First-principles data

AuInCl4 in R-3m by PET-OMat-S+D3(BJ) (machine-learned potential) → elastic tensor component C$_{11}$ 18.56 GPa, elastic tensor component C$_{12}$ 28.43 GPa, elastic tensor component C$_{13}$ 12.91 GPa, elastic tensor component C$_{33}$ 21.42 GPa, elastic tensor component C$_{44}$ 10.64 GPa
NbW in Cmme, orthorhombic by MACE-MPA-0 (machine-learned potential) → lowest Γ-point phonon frequency excluding acoustic modes (imaginary reported as negative) 83.90 1/cm
Cu$_{3}$Sn in P6$_{3}$/mmc, hexagonal by r2SCAN meta-GGA → lowest Γ-point phonon frequency excluding acoustic modes (imaginary reported as negative) 85.55 1/cm
nickel(II) chromate in Cmcm, orthorhombic, -0.5% uniaxial deformation along [100] by DFT (PBE) → net magnetization 0.33 μB/atom